- Mg₈Cd₁₅ZnS₂₄ [P1]: r2SCANh energy of formation -1.1 eV per atom
- TlInS [P31m]: r2SCAN+rVV10 volume 27 Å³ per atom
- Y₃Fe₅Al₁₉ [Cmcm]: r2SCAN net moment 0.0 μB per atom
- Ga₂₄SnGe₅O₄₈ [P2/m]: r2SCANh theoretical band gap 4.0 eV
- Li₈Ta₇VO₂₄ [P1]: r2SCAN density 7.19 g/cm³, energy above competing phases 128 meV/atom, cohesive energy 6.30 eV/atom
- Ba₆GeO₂ (0 0 1) [C2/m]: RPBE adsorption energy of whole N2 in RPBE -0.95 eV
- SbF₅ (5 1 0) [C2/c]: r2SCAN+rVV10 surface energy 0.2 J/m²
- CsAgHfSe₃ [P2₁/m]: an optimally tuned hybrid with spin-orbit coupling theoretical band gap 1.7 eV
- ZrVO4 [P2/c]: r2SCAN bulk modulus 236 GPa
- Ba₂Sr₅Ca₅ [C2/m]: r2SCAN theoretical band gap 0.0 eV
- hexagonal Na₃P [P6₃/mmc]: r2SCAN+rVV10 density 1.83 g/cm³, energy above competing phases -176 meV/atom, cohesive energy 2.22 eV/atom [expt.: density 1.75 g/cm³ (Na3As type, X-ray density)]
- Li₄Sn₂Si₃O₁₂ [R3̄c]: r2SCAN density 3.72 g/cm³, energy above competing phases 92 meV/atom, cohesive energy 5.34 eV/atom
- Nd₂Cd₇ (0001) [P3̄m1]: r2SCAN (remark: on (0001), next to Cd and Nd) barrier to splitting adsorbed H2O in r2SCAN 0.93 eV, barrier to splitting gaseous H2O in r2SCAN 0.66 eV, energy of H2O's fragments side by side in r2SCAN -0.30 eV, transition-state energy for splitting H2O in r2SCAN 0.662 eV
- BaCd₂O₃ [Pmmn]: r2SCAN shear modulus 35 GPa, Young's modulus 94 GPa
- SrY₂Te₄ [P2/m]: r2SCAN+rVV10 net moment 0.0 μB per atom
- NdCu₂Si₂ [I4/mmm]: r2SCAN (remark: 4f moments left out) net moment 0.0 μB per atom
- CuCd₂GaTe₄ [I4̄]: r2SCAN+rVV10 energy of formation -0.4 eV per atom
- Ba₈Rh₇SbF₄₀ [P1̄]: r2SCAN volume 15 Å³ per atom
- Zn₄OS₃ [P4̄3m]: r2SCAN density 4.47 g/cm³, energy above competing phases 79 meV/atom, cohesive energy 3.27 eV/atom
- NaEuHg₆ [P6̄m2]: r2SCAN elongation of the equilibrium shape 1.13, flatness of the equilibrium shape 1, share of the equilibrium shape on its main form of face 43 %, mean surface energy of the equilibrium shape 0.454 J/m², formation energy of a 5 nm particle -0.255 eV per atom, sphericity of the equilibrium shape 0.95
- FeSnSbO₆ [P3̄1c]: HSE06 theoretical band gap 3.5 eV
- Ba₃RuO₇ [P4/mbm]: r2SCAN volume 16 Å³ per atom
- Hg₁₅Cd₁₆ZnO₃₂ [C2/m]: r2SCANh theoretical band gap 1.8 eV
- KMgSb [P4/nmm]: r2SCAN+rVV10 shear modulus 16 GPa, Young's modulus 41 GPa